First-principles data

ordered PbS$_{0.5}$Se$_{0.5}$ in Imma, no. 74
functional: DFT (PBE)
cell volume per atom: 28.6 Å³/atom

InLi$_3$O$_2$ in Cmme, no. 67
functional: SCAN
remark: doubtful: it includes the strain energy of another functional's geometry
ΔH$_f$: -1.41 eV atom⁻¹

Hf$_2$NbVN$_4$ in C2/m, no. 12, uniaxial [010] strain of -1.6%
functional: DFT (PBEsol)
cell volume per atom: 10.4 Å³/atom

K$_4$PI in R$\bar{3}$m, no. 166
functional: PET-OMAD-S (machine-learned potential)
ΔH$_f$: -0.66 eV atom⁻¹

Ga2Cu in P-3m1
functional: PET-OMat-S (machine-learned potential)
ΔH$_f$: -0.01 eV atom⁻¹

TiV in R-3m
functional: DFT (PBE)
density: 5.299 g/cm³
mean NN distance: 2.792 angstrom
lattice parameter a: 2.803 angstrom
length of lattice vector c: 13.65 angstrom
shortest V nearest-neighbor distance: 2.792 angstrom

hcp Co in P63/mmc, -0.8% biaxial strain in the (0001) plane
functional: PW91
magnetization M: 1.54 Bohr magnetons per atom
experiment: unstrained Co (P63/mmc): saturation moment per atom = 1.7 μB (0 K)

Al$_2$WHfN$_4$ in P3m1, no. 156, lattice parameters set to Cr$_2$WHfN$_4$ values
functional: DFT (PBE)
average DOS within approximately ±0.4 eV of the Fermi level: 0.218 states/eV per atom

ordered Ge$_{0.375}$Si$_{0.625}$ in Cmm2, no. 35, uniaxial [010] strain of -1.6%
functional: r2SCAN meta-GGA
lattice parameter a: 7.807 angstrom
unit-cell edge length b: 7.682 angstrom
length of lattice vector c: 5.547 angstrom
density: 3.577 g/cm³
mean NN distance: 2.366 angstrom
shortest bond length from Si to its first coordination sphere: 2.350 angstrom

SnSiO4 in P2, -4.5% uniaxial strain along [010]
functional: DFT (PBEsol)
CBM effective mass: 0.44 m0

ordered Hf$_{0.25}$Zr$_{0.75}$Se$_2$ in C2/m, no. 12, sheared by +1.8% between the [100] and [010] axes
functional: DFT (PBE)
mean NN distance: 2.688 angstrom
shortest bond length from Se to its first coordination sphere: 2.655 angstrom
longest Se–X distance (X = first-shell neighbor): 3.045 angstrom

Tb$_3$Co$_{11}$B$_4$ in P6/mmm, no. 191
functional: DFT (PBE)
ΔH$_f$: -0.36 eV atom⁻¹